| formula | case | method | remark | result |
|---|---|---|---|---|
| Si(001)-2×1 with all other surface sites capped by H | band of the antisymmetric Ge-H stretch of GeH3 bonded to Si (4 modes per cell) at the reacting site after the step Ge2H6(g) → GeH3* + GeH3* (at the two atoms of one dimer (bare Si and bare Si)), computational cell 2.4 nm² in area | DFT-PBEsol | the product may have lower forms | mean length of the stretching bonds 1.537 Å |
| β-Si₃N₄(0001) covered with NH₂ (6.0 nm⁻²) and NH (6.0 nm⁻²) | band of the antisymmetric N-H stretch of hydrogen-bonded NH2 bonded to Si (the lower in wavenumber of 2 such; 3 modes per cell) at the reacting site after the step N-MoF5* + NH3 → N-MoF4(NH2)* + HF (earlier: MoF6 binds at N-H and loses F as HF; one surface proton had also moved), computational cell 1.5 nm² in area | DFT-PBEsol | the product may have lower forms | mean length of the stretching bonds 1.025 Å |
| amorphous SiO2 with 4.1 OH per nm² | band of the O-H stretch of hydrogen-bonded OH bonded to Si (one mode per cell) at the reacting site after the step O-H* + HfCl4 → O-HfCl3* + HCl, 1.5 nm² cell | r2SCAN+rVV10 | one small patch, and a learned potential made the glass; the product may have lower forms | mean length of the stretching bonds 0.975 Å; Cartesian force constant between the bond's two atoms (along the bond) 43.6 eV/Å²; hydrogen-bond length from H to O 1.84 Å |
| bare AlN(10-10) | band of the antisymmetric Al-N stretch of N bonded to two Al and Mo (mixed with the skeletal bend at Mo bonded to Cl, N and two O; one mode per cell) at the reacting site after the step MoO2Cl2 → MoO2Cl* + Cl*, 0.9 nm² cell | DFT-PBEsol | the product may have lower forms | mean length of the stretching bonds 1.894 Å |
| hydroxylated α-Al2O3(0001), with 15.3 bridging OH per nm² | band of the O-H stretch of OH bonded to two Al (5 modes per cell) at the reacting site after the step O-H* + HfI4 → O-HfI3* + HI, 1.4 nm² cell | rev-vdW-DF2 | the product may have lower forms | mean length of the stretching bonds 0.974 Å |
| hydroxylated wurtzite ZnO(0001) slab carrying 5.6 bridging OH groups per square nanometer | band of the symmetric Si-C stretch of CH3 bonded to Si (one mode per cell) at the reacting site after the step O-H* + SiMe3(NMe2) → O-SiMe3* + HNMe2, computational cell 1.1 nm² in area | DFT-PBEsol | the slab has an unscreened polarization field; the product may have lower forms | mean length of the stretching bonds 1.884 Å |